| Compound | Symmetry | Functional | Remark | Calculated absorption threshold measured from the band-gap energy [eV] | Lowest photon energy with direct absorption coefficient α_dir ≥ 10 μm⁻¹ [eV] | α_dir(589 nm) [per μm] | Ideal solar cell efficiency for a 0.5 μm thick absorber with direct absorption only [%] |
|---|---|---|---|---|---|---|---|
| Cl8 In1 Na2 Np1 | P-1, triclinic | r²SCAN+rVV10 shifted to the HSE06 gap | - | 0.31 | 4.74 | 0.00 | 8.0 |
| As1 F1 S5 | P1, triclinic | r²SCAN+rVV10 shifted to the HSE06 gap | - | 0.62 | 3.07 | 0.00 | 10.5 |
| O1 P1 Sm1 Zn1 | R-3m, rhombohedral | r²SCAN shifted to the HSE06 gap | 4f levels left out | 0.67 | 3.31 | 0.00 | 8.1 |
| Tl2PbCeS4 | P2/m | r²SCAN shifted to the HSE06 gap + SOC | - | 0.39 | 2.44 | 7.9 | 17.6 |
| CuAsOSe | P21 | r²SCAN shifted to the HSE06 gap | - | 0.20 | 2.61 | 4.7 | 23.6 |
| Tl2MnPuCl8 | P2/m | r²SCAN+U+rVV10 shifted to the HSE06 gap | - | 0.05 | 4.81 | 8.5 | 31.1 |
| Ag1 Sc1 Se2 | Cm, monoclinic | r²SCAN shifted to the HSE06 gap | - | 0.90 | 2.56 | 0.00 | 9.2 |
| Mg1 Mn1 Ni1 O9 P2 | Pnma, orthorhombic | r²SCAN+U shifted to the HSE06 gap | - | 0.90 | 4.26 | 0.00 | 5.0 |